DFT results

According to r2SCAN+rVV10, Pm-3m YAg(110) on P63/mmc Hf(10-10) has a work of separation of 2.73 J m⁻², a shortest interatomic distance across the interface of 2.76 Å and a work function of YAg minus that of Hf of -0.57 eV.
At the r2SCAN+rVV10 level, RuAl(110) on Sn-ended Ti2SnC(0001) (211 MAX structure) (remark: this method failed its lab check) shows a work of separation of 2.96 J m⁻², a Wad (capped at 2γ_metal) of 2.96 J m⁻² and a wetting angle of 85 deg.
According to r2SCAN+rVV10, a film of tetragonal Ti₄O₅(001) on anti-K2NiF4-type Ca₄Bi₂O(001) (remark: this method failed a lab check: work of separation) has a work of separation of 1.36 J m⁻².
At the r2SCAN+rVV10 level, P4/mmm CoPt(101) on Pnma MgB4(001) (remark: this method failed a lab check: work of separation) shows a work of separation of 3.74 J m⁻².
According to r2SCAN+rVV10, Ag(111) on TiO2(001) (anatase structure) (remark: this method failed a lab check: a work of adhesion's change between two substrates) has a work of separation of 0.72 J m⁻², a Wad (capped at 2γ_metal) of 0.72 J m⁻² and a wetting angle of 115 deg.
At the r2SCAN+rVV10 level, rutile-structured SiO₂(100) covered by Sb(0001) (remark: this method failed a lab check: a work of adhesion's change between two substrates) shows a work of separation of 0.21 J m⁻² and a Wad (capped at 2γ_metal) of 0.21 J m⁻².
At the r2SCAN+rVV10 level, a film of cubic LaRu₂(111) on trigonal HfS₂(0001) (remark: this method failed a lab check: work of separation) shows a work of separation of 1.42 J m⁻².
According to r2SCAN+rVV10, a film of rhombohedral Bi₂Se₃(0001) on PuBr3-type DyCl₃(001) has a work of separation of 0.18 J m⁻², a shortest interatomic distance across the interface of 3.45 Å and an interfacial dipole of 0.02 eV.